DFT results

| formula | symmetry | functional | remark | ΔEf [eV/atom] |
|---|---|---|---|---|
| Ta3W4Ru | #25 | OFR2 | - | 0.08 |
| In2LuAlSe4S2 | P1 | DFT-PBEsol | - | -0.91 |
| Nb2Mn3Si | R-3m | OFR2 | - | -0.41 |
| ScPtPdIn | F-43m | r2SCAN+rVV10 | - | -0.99 |
| Cs2Na3LiSbAs | #6 | PBEsol+D3 | - | -0.51 |
| Zr4AlB7 | P-6m2 | DFT-PBEsol | - | -0.84 |
| V2TaSn | #63 | DFT-PBEsol | - | -0.11 |
| Ag2BiGaS4 | #82 | DFT-HSE06 | - | -0.40 |
| In6P2As3Sb | #115 | DFT-PBEsol | - | -0.16 |
| KVCl6 | #148 | DFT (LDA) | - | -1.51 |
| Hf3Ni2Cu | #123 | SevenNet-l3i5 (machine-learned potential) | - | -0.34 |
| K2Na4BiAs | #25 | DFT-PBEsol | - | -0.36 |
| Ca6HfO8 | #225 | DFT-r2SCAN | - | -3.35 |
| K6Au4BrCl | #139 | PET-OMat-S (machine-learned potential) | - | -0.83 |
| ZrNi4Zn | F-43m | DFT-HSE06 | doubtful: it includes the strain energy of another functional's geometry | -0.35 |
| ZrNiCuSi2 | I-4m2 | BLYP | - | -0.49 |